{"formula": "dried a-SiO2 with strained, exposed Si atoms and 1.4 free OH groups per nm²", "case": "C atom (bonded to 3 H and Si; C-Si 1.85 Å) of intact adsorbed SiMe3(NMe2), adsorption density 0.69 nm⁻²", "xc": "r2SCAN+rVV10", "remark": "one small patch, and a learned potential made the glass; the surface is metastable, as it has a lower form", "carbon–hydrogen bond length [angstrom]": 1.09, "vertical distance above the highest heavy atom of the adsorbate-free surface [angstrom]": 0.5}